Calculated properties

Compound & Space group & System & Method & Remark & Result \\
\hline
Mg$_{3}$Sn$_{3}$Sb$_{2}$I$_{12}$ & #156 & - & DFT-r2SCAN & - & ion-clamped dielectric constant (r²SCAN) 6.01 \\
Rb$_{2}$K$_{2}$Bi$_{2}$Si$_{2}$O$_{7}$(CO$_{3}$)$_{2}$ & #5 & - & DFT-r2SCAN & - & volumetric mass density 4.53 g/cm3; E$_{hull}$ (compound itself excluded from the hull) 15 meV atom⁻¹; cohesive energy per atom 5.06 eV per atom \\
MgHfTi$_{2}$ (0001) surface & #164 & - & DFT-r2SCAN & - & work function Φ 4.32 eV \\
Ba2Pb2As2O & R-3m & - & DFT-HSE06 & - & calculated band gap E$_{g}$ 1.01 eV \\
Y$_{4}$O$_{3}$N$_{2}$ & #63 & - & DFT-r2SCAN & - & calculated band gap E$_{g}$ 1.57 eV \\
Ge$_{2}$VO$_{6}$ & #136 & - & r²SCAN+U & - & V/N 9.5 A^3/atom \\
RbHf$_{3}$TiN$_{5}$ & #11 & - & DFT-r2SCAN & - & ΔE$_{f}$ -1.66 eV per atom \\
Co$_{3}$Pt & #10 & - & DFT-r2SCAN & - & V/N 12.2 A^3/atom \\
MnFeVSb2(PO4)6 & P1 & - & r²SCAN+U & - & volumetric mass density 3.64 g/cm3; E$_{hull}$ (compound itself excluded from the hull) 40 meV atom⁻¹ \\
Hf₈CdAl₂PbN₅ & P3m1 & - & DFT-PBEsol & - & magnetic moment 0.00 Bohr magnetons per atom \\
NaY2S3 & P-3m1 & - & DFT-PBEsol & - & bulk modulus 60 GPa \\
TlAg12Ga5B6O24 & C2 & (1-10) surface & DFT-r2SCAN & may be polar & surface energy per unit area 0.67 J/m² \\